Simulation summary

DFT-r2SCAN run on SnSiO4 (C2221), (110) surface, 5.1 Å film finished: EA = 5.21 eV
DFT (LDA) run on Cd1 Cl4 Mg1, sheet finished: EA = 3.98 eV
DFT (LDA) run on 1T-SnSe₂ (P3̄m1, no. 164), sheet, 3 layers finished: EA = 5.41 eV [measured: SnSe2 (P-3m1): electron affinity = 5.18 eV (n-type)]
DFT-PBE run on Co2 Nb1 Sb2 Sc1 (R3m, no. 160), (112̄0) facet, 8.3 Å film finished: EA = 4.01 eV
DFT-PBEsol run on B1 KCl, (001) facet, 15.6 Å film finished: EA = 1.21 eV [measured: KCl (Fm-3m): electron affinity = 0.4 eV]
DFT (LDA) run on As1 Ge1 Se1 (Pnna, no. 52), sheet, 1 layer finished: EA = 4.06 eV
DFT-PBEsol run on rock-salt LiF, (110) facet, 9.9 Å film finished: EA = 0.96 eV [measured: LiF (Fm-3m): electron affinity = 1 eV (nanostructure, 15 nm nanocrystalline film on Si(001), not epitaxial, (e)]
DFT-PBEsol run on GaSb3Se2Te4, sheet (remark: doubtful) finished: EA = 4.81 eV
DFT-PBE run on Pb4 Se3 Sn1 Te2 (R3m, no. 160), (112̄0) facet, 8.9 Å film finished: EA = 3.73 eV
revTPSS run on Ge2 O6 Ti1 (C2, no. 5), (001) facet, 5.9 Å film finished: EA = 4.84 eV
DFT-PBE run on schiavinatoite (BNbO₄), (110) facet, 8.7 Å film finished: EA = 5.00 eV
SCAN run on Br4 Hf2 N4 Ti1 Zr1 (Fmm2, no. 42), sheet, 1 layer (remark: doubtful) finished: EA = 4.90 eV
DFT-PBE run on low cristobalite (SiO₂), (100) facet, 10.2 Å film finished: EA = 4.94 eV [measured: SiO2 (phase not stated): electron affinity = 0.9 eV]
DFT-PBE run on SiGeN2O (P21), (100) surface, 14.5 Å film finished: EA = 3.97 eV
DFT-PBEsol run on rock-salt PbS, (110) facet, 12.5 Å film finished: EA = 3.61 eV [measured: PbS (Fm-3m): electron affinity = 4.6 eV (300 K)]
DFT-HSE06 run on MgGeP2 (Pna21), (010) surface, 8.2 Å film finished: EA = 3.82 eV
DFT-PBEsol run on Ga1 Li1 S2 (P3̄m1, no. 164), (101̄0) facet, 9.2 Å film finished: EA = 4.76 eV
r²SCAN+D3(BJ) run on hexagonal GaTe (P63/mmc), sheet, 2 layers finished: EA = 4.03 eV
DFT-HSE06 run on GaSb-I, (110) facet, 6.6 Å film finished: EA = 4.31 eV [measured: electron affinity = 4.06 eV (single crystal, (110) face, photoelectric threshold minus gap)]
DFT (LDA) run on GaSe, sheet finished: EA = 3.87 eV
DFT-r2SCAN run on Ge1 Mg1 O6 Sc2 (P2₁/c, no. 14), (010) facet, 5.3 Å film finished: EA = 2.65 eV
DFT-HSE06 run on In3PAs2 (Imm2), (100) surface, 4.3 Å film finished: EA = 3.32 eV
revPBE+D3(BJ) run on CdI2-type H₂ZnO₂, sheet, 2 layers finished: EA = 0.95 eV
DFT-PBE run on N2 O1 Ti2 (Cmc2₁, no. 36), (010) facet, 12.1 Å film finished: EA = 2.76 eV